Calculated properties

formula, case, functional, remark, Si-H distance in the transition state (breaking bond) [Å], magnitude of the transition state's imaginary frequency (rigid slab) [cm-1], net Bader charge on the adsorbate in the transition state [e], zero-point correction to the forward barrier [eV]
the reaction SiHCl3* → SiCl3* + H* on Si-terminated NbSi2(10-12) precovered with 3.9 N(CH3)2 per nm², 1.53 nm² cell, rev-vdW-DF2, "the surface itself rearranges; the barrier may be too low, as DFT didn't follow the whole path", 2.23, 86, -0.87, -0.13